Calculated properties

Formula & Symmetry & Case & Method & VBM depth below vacuum [eV] \\
\hline
Ga₂Si₂O₇(010) surface & P2₁/c, no. 14 & film thickness 4.7 Å & r2SCAN & 7.77 \\